Calculated properties

Within r2SCAN, a K-for-Ca substitution in CaF2 (space group #225) is found to have a nearest-neighbor K-F distance (charge state 0) of 2.49 Å and a magnitude of the K displacement from its lattice site for defect charge 0 of 0.06 Å.